r2SCAN+rVV10 predicts that a neutral I antisite on the Te site in Cs$_{2}$TeCl$_{4}$I$_{2}$ in I4/mmm (36-atom supercell) has a net spin moment of the cell of 1 μB and a largest spin moment on one atom of 0.305 μB.